DFT results

1. bare (110) surface of rutile SnO₂, ligand transfer O* + CCl4 → O-CCl3* + Cl*, which hands Cl to a top Sn atom (originally bonded to 5 O), A = 1.29 nm² per surface cell: RPBE//r²SCAN+rVV10 (remark: not checked against measurements; other bonds change too; sensitive to the slab's thickness) energy of reaction, separated reactants to product -1.82 eV
2. dissociation of adsorbed Nb(CH₃)₂Cl into adsorbed Nb(CH₃)Cl and CH₃ on the Si-terminated NbSi₂(10-12) surface: optB88-vdW//rev-vdW-DF2 (remark: this method puts whole depositions too far uphill; the surface itself rearranges) energy of reaction with all species adsorbed separately -0.65 eV
3. a-SiO₂ with a surface OH coverage of 4.1 per nm², reaction O-H* + Hf(NMe2)4 → O-Hf(NMe2)3* + HNMe2 (Hf(NMe2)4 = tetrakis(dimethylamido)hafnium) at a full inhibitor layer of methanesulfonic acid (bound by MeSO3H + OH* → CH3SO3* + H2O; 3.4 per nm²), less one molecule per cell,, slab cell with a surface area of 1.45 nm²: rev-vdW-DF2//r²SCAN+rVV10 (remark: not checked against measurements; one patch of a glass that a learned potential made; the slab has a lower form) energy change of reaction from isolated reactants to adsorbed products -0.76 eV, reaction energy from the separated reactants to the separated products -0.45 eV
4. the reaction CCHCHCHC(C)O* → CCHCHCC(C)O* + H* on Ir(211): rev-vdW-DF2 (remark: not checked against measurements) energy of reaction with all species adsorbed separately -0.13 eV
5. *MoO₂(NH)Cl₂ + *H → *MoO₂(NH)Cl + *HCl over Mo/N-terminated β-phase Mo₂N(001): RPBE//rev-vdW-DF2 (remark: this method puts whole depositions too far uphill; the program warned about an electronic state) energy of reaction with all species adsorbed separately 0.88 eV
6. Cu native-oxide surrogate, Cu₂O(100) with 5.6 bridging OH per square nanometer, reaction [C2H5O]* + MoCl5 → Cl* + [C2H5O]MoCl4 at a full inhibitor layer of ethanol (bound by EtOH + OH* → C2H5O* + H2O; 5.6 per nm²), less one molecule per cell,, slab cell with a surface area of 1.43 nm²: rev-vdW-DF2//r²SCAN+rVV10 (remark: not checked against measurements; other bonds change too) reaction energy from the separated reactants to the separated products -0.81 eV
7. transfer of CH₃CH(CH₃)NC(CH₂)NCH(CH₃)CH₃ from adsorbed Ni(CH₃CH(CH₃)NC(CH₂)NCH(CH₃)CH₃) onto the Si-terminated NiSi₂(111) surface leaving Ni as an adatom: optB88-vdW//rev-vdW-DF2 (remark: this method puts whole depositions too far uphill) energy of reaction with all species adsorbed separately -0.19 eV
8. surface reaction CH₃* → CH₂* + H* on the Si-terminated MnP-type RhSi(011) surface (axes b < a < c): optB88-vdW//rev-vdW-DF2 (remark: not checked against measurements) energy of reaction with all species adsorbed separately 0.81 eV
9. otherwise clean Ge(001)-2×1 under −1.5% in-plane strain, reaction PH2* → PH* + H* (decomposition of an adsorbed fragment; the group's H moves to a surface Ge atom that is two bonds from its site, and its P atom bonds to a surface Ge atom that is two bonds from its site) at the two atoms of one dimer (Ge-PH2 and Ge-H), lateral cell area of 2.48 nm²: RPBE//r²SCAN+rVV10 (remark: not checked against measurements; a state with two lone dangling bonds may have a lower, spin-polarized form) ΔrE 0.76 eV
10. the reaction SiHOC(CH3)(CHC(CH3)(O))* → SiOC(CH3)(CHC(CH3)(O))* + H* on Mo(111): rev-vdW-DF2 (remark: not checked against measurements) energy of reaction with all species adsorbed separately -0.24 eV
11. reaction Co(CH3CH(CH2)NC(CH3)NCH(CH3)CH3)(iPr-amd)* → Co(iPr-amd)* + CH3CH(CH2)NC(CH3)NCH(CH3)CH3* on Co(0001), iPr-amd: N,N'-diisopropylacetamidinate: optB88-vdW//rev-vdW-DF2 (remark: this method puts whole depositions too far uphill) energy of reaction with all species adsorbed separately -0.05 eV
12. the reaction SiF2(CH3)2* → SiF(CH3)2* + F* on W(110): RPBE//rev-vdW-DF2 (remark: not checked against measurements) energy of reaction with all species adsorbed separately -0.08 eV
13. SiH₂F₂* → SiH₂F* + F* on Ni/Si-terminated NiSi(111): RPBE//rev-vdW-DF2 (remark: not checked against measurements) energy of reaction with all species adsorbed separately -0.93 eV
14. cleavage of adsorbed CH₂OH into adsorbed HCHO and one H adatom on the Si-terminated (021) face of TiSi₂ in the C49 structure (lattice constants ordered a < c < b): rev-vdW-DF2 (remark: not checked against measurements; the surface itself rearranges) energy of reaction with all species adsorbed separately -0.45 eV
15. decomposition of adsorbed SiH₂OH to adsorbed SiH₂ and adsorbed OH on the Ru(0001) surface: RPBE//rev-vdW-DF2 (remark: not checked against measurements; a bond is so stretched that an adsorbate may be little more than its pieces) energy of reaction with all species adsorbed separately 0.88 eV
16. reaction Ta((CH3)3CN)(N(CH3)2)2* → Ta((CH3)3CN)(N(CH3)2)* + N(CH3)2* on Al-terminated Al3Ta(110): RPBE//rev-vdW-DF2 (remark: this method puts whole depositions too far uphill) energy of reaction with all species adsorbed separately -0.49 eV
17. dissociation of HCO* into CH* and O* on Si-terminated hexagonal MoSi₂(10-11): r²SCAN+rVV10//rev-vdW-DF2 (remark: not checked against measurements) energy of reaction with all species adsorbed separately -1.22 eV
18. bare InAs(111)B-(2×2), reaction H2S(g) → SH* + H* (dissociative adsorption) at two atoms of one trimer (bare As and bare As), lateral cell area of 1.92 nm²: ωB97M-V//r²SCAN+rVV10 (remark: not checked against measurements; other bonds change too) product energy referenced to the separated reactants 1.17 eV
19. Zr₂Al₂O₇ with an amorphous structure, reaction Al-O + HF → Al-F + H-O of one molecule with one Al-O bond, attack on the Al of one AlO4 unit, at a 1.76 Å bond selected for a low-lying product, leaving O shared by 3 Al at 116° and 141° to that bond: rev-vdW-DF2 on r²SCAN+rVV10 geometries (remark: the same calculation in r2SCAN+rVV10 missed its lab check on reaction energies; a learned potential made the glass; other bonds change too; the search is unsure in glasses with a metal; the molecule splits at another bond first; the attacked bond doesn't fully break) energy of the product minus that of the free molecule plus the empty glass -1.05 eV
20. the reaction RhO(EtCp)* → Rh(EtCp)* + O* on Rh(211): r²SCAN+rVV10//rev-vdW-DF2 (remark: this method puts whole depositions too far uphill; a bond is so stretched that an adsorbate may be little more than its pieces; the slab's lower magnetic state isn't used) energy of reaction with all species adsorbed separately 0.03 eV
21. adsorbed MoO₂Cl₂ + adsorbed Si → adsorbed MoO₂Cl + adsorbed SiCl on Si-terminated Mo₃Si(110): RPBE//rev-vdW-DF2 (remark: this method puts whole depositions too far uphill) energy of reaction with all species adsorbed separately -0.71 eV
22. reaction SiCH3* → CH3* + Si* on Si-terminated PtSi(011) (axes b < a < c): rev-vdW-DF2 (remark: not checked against measurements) energy of reaction with all species adsorbed separately -0.32 eV
23. amorphous Ta2O5 with 4.7 OH per nm², reaction O-H* + Mo(C6H6)2 → O-Mo(C6H6)(C6H6·H)*, 1.27 nm² cell: rev-vdW-DF2//r²SCAN+rVV10 (remark: not checked against measurements; a structure isn't fully relaxed; one patch of a glass that a learned potential made; the slab has a lower form) energy change of reaction from isolated reactants to adsorbed products -1.03 eV
24. otherwise clean Si(001)-2×1, strained by −3.0% in its plane, reaction GeH3* → GeH2* + H* (decomposition of an adsorbed fragment; the group's H moves to a surface Si atom that is two bonds from its site, and its Ge atom bonds to a surface Si atom that is bonded to its site) at the two atoms of one dimer (Si-GeH3 and Si-H), 2.22 nm² cell: RPBE//r²SCAN+rVV10 (remark: not checked against measurements; a bare dimer is flat rather than buckled in some state) ΔEr to the product at the lowest-energy site found -0.87 eV
25. the reaction Al(acac)Cl* → Al(acac)* + Cl* on Al/Sc-terminated Al3Sc(111), acac: acetylacetonate: rev-vdW-DF2 (remark: this method puts whole depositions too far uphill) energy of reaction with all species adsorbed separately 0.15 eV
26. amorphous Al2O3 with 7.2 OH per nm², reaction O-H* + MoCl5 → O-MoCl4* + HCl, 1.11 nm² cell: rev-vdW-DF2//r²SCAN+rVV10 (remark: not checked against measurements; one patch of a glass that a learned potential made; other bonds change too; the slab has a lower form) energy change of reaction from isolated reactants to adsorbed products -1.81 eV, reaction energy from the separated reactants to the separated products -1.32 eV, energy required to desorb the gaseous product 0.48 eV
27. amorphous MgAl2O4, reaction Al-O + H2O → Al-OH + H-O of one molecule with one Al-O bond, at one 1.75 Å bond picked for a low product, with the attacked Al bonded to 4 O, and the leaving O to 2 Al and 1 Mg at angles of 96° and 132° to the bond: r²SCAN on r²SCAN+rVV10 geometries (remark: the same calculation in r2SCAN+rVV10 missed its lab check on reaction energies; a learned potential made the glass; other bonds change too; the search is unsure in glasses with a metal; the molecule falls apart with no barrier; the attacked bond doesn't fully break; includes a lasting rearrangement of the glass) energy of the product minus that of the free molecule plus the empty glass -1.02 eV
28. Si₃₂C₁₆O₄₈H₃₂ model of organosilicate glass (SiCOH) in which one bridge in four is CH₂, reaction Si-C + H2 → Si-H + H-C of one molecule with one Si-C bond, typical-bond average, N = 3: PBE0-D3(BJ) on r²SCAN+rVV10 geometries (remark: the same calculation in r2SCAN+rVV10 missed its lab check on reaction energies; the glass is a bond-switching model) energy of the product minus that of the free molecule plus the empty glass 0.48 eV
29. the reaction SiF3N(CH3)2* → N(CH3)2* + SiF3* on Si-terminated tetragonal WSi2(112): optB88-vdW//rev-vdW-DF2 (remark: not checked against measurements) energy of reaction with all species adsorbed separately -0.69 eV
30. Al(CH₃)Br* dissociation to Al(CH₃)* + Br* on the (110) face of the γ phase of TiAl, Al-terminated: rev-vdW-DF2 (remark: this method puts whole depositions too far uphill) energy of reaction with all species adsorbed separately 0.06 eV
31. CH₃N(C)CHCH* → CH₃N(C)CHC* + H* on Al/Co-terminated CoAl(110): RPBE//rev-vdW-DF2 (remark: not checked against measurements; the program warned about an electronic state) energy of reaction with all species adsorbed separately -0.36 eV
32. otherwise adsorbate-free β2(2×4) GaAs(001), reaction H* + H* → H2(g) (recombinative desorption) at a threefold atom at the trench's edge and the dimer atom that it bears (Ga-H and As-H), lateral cell area of 2.55 nm²: ωB97M-V//r²SCAN+rVV10 (remark: not checked against measurements) energy change of reaction, final state = separated products 0.43 eV, energy change of reaction up to the adsorbed products 0.32 eV, energy of desorption of the gaseous product 0.11 eV